DFT results

r2SCAN with HSE06 band edges gives Ga on P's site in zinc-blende GaP in F-43m a (2-/-) level relative to the valence band maximum of 1.40 eV and a (2-/-) level's depth below the conduction band minimum of 0.86 eV. DD-RSH-CAM predicts that Sn on Bi's site in Sr2Bi2O2S3 in C2/m has a (-/+) level relative to the valence band maximum of 1.03 eV and a (-/+) level's depth below the conduction band minimum of 1.24 eV. r2SCAN+rVV10 with HSE06 band edges gives H at an interstitial site in Tl3SbS3 in R3m, No. 160 a (-/+) level relative to the valence band maximum of 1.36 eV and a (-/+) level's depth below the conduction band minimum of 0.57 eV. r2SCAN gives the (001) surface of SrAu2Al3 in C2/m (ending in Al over Al and Au and, on the other side, ending in Sr over Au) a mean E_surf of 1.08 J m⁻² and a mean tensile surface stress τ (in-plane average) of 0.3 N/m. r2SCAN predicts that a (021)-oriented surface of NiAuF in Cmc2_1, No. 36 (a half-occupied layer of Au termination above F and, on the other side, a half-occupied layer of Au termination above Au and Ni) has a mean E_surf of 0.77 J m⁻² and a mean tensile surface stress τ (in-plane average) of 1.1 N/m. r2SCAN gives the (001) surface of Ag2HgSiS4 in I-42m (ending in half a plane of Ag over 2 S) a calculated electronic band gap of the surface of 0.81 eV. r2SCAN gives the (111) surface of ScPd2Pb in Fm-3m (ending in Sc over Pd) a vacuum work function of 3.06 eV. r2SCAN with HSE06 band edges gives O on the N site in YWN3 in P2_1/m, No. 11 (site 2e at 0.07 0.25 0.65, in equilibrium with the phases into which the crystal would decompose) (remark: further charges may be stable) an E_form at the VBM (q = +1) of -1.24 eV, an E_form at the VBM (q = 0) of 0.93 eV and an E_form at the VBM (q = -1) of 4.04 eV. r2SCAN gives a (112)-oriented surface of SrSi2O5 in Cmce, No. 64 (a half-occupied layer of O termination above SiO2, from the bulk band edges) an IP of 6.61 eV. r2SCAN predicts that a random alloy of Ti1.5V0.5AlC in P63/mmc has an enthalpy of formation of -0.74 eV/atom. r2SCAN+U predicts that a (10-11)-oriented surface of V3MoO6 in R3, No. 146 (O termination above V, O and Mo, from the bulk band edges) has an IP of 4.91 eV. HSE06 gives an oxygen divacancy in sinoite (disilicon dinitride oxide) (remark: v_O–v_O(+4) may not be converged) a metastable (3+/4+) level relative to the valence band maximum of 0.77 eV and a metastable (3+/4+) level's depth below the conduction band minimum of 5.83 eV. r2SCAN predicts that a (0001)-oriented surface of rhombohedral B13C2 (a half-occupied layer of B termination above 3 B) has a scalar surface stress ½ Tr f (positive if tensile) of 1.8 N/m. r2SCAN+rVV10 with HSE06 band edges gives Al on Hf's site in Ba2HfSe2S2 in I4/mmm (remark: further charges may be stable) a number of unpaired electrons per defect of charge 0 of 1 and a number of unpaired electrons per defect of charge -1 of 0.00. r2SCAN predicts that a (01-12)-oriented surface of Ti2AlC in R3m, No. 160 (Al termination above Ti) has a vacuum work function of 3.81 eV. HSE06 predicts that C on Si's site next to O on N's site in β-Si3N4 in P63/m (remark: C_Si–O_N(-7) can rearrange into a lower defect; the host may rearrange around C_Si–O_N(-7); C_Si–O_N(-7) may not be converged; some electrons of C_Si–O_N(-7) may be the host's own; C_Si(-4) can rearrange into a lower defect; some electrons of C_Si(-4) may be the host's own; C_Si(-4) may not be converged; the host may rearrange around O_N(-3); some electrons of O_N(-3) may be the host's own) has a binding energy Eb (energy released on pairing) for C_Si′′′′ + O_N′′′ ⇌ (C_Si-O_N)′′′′′′′ of 0.36 eV.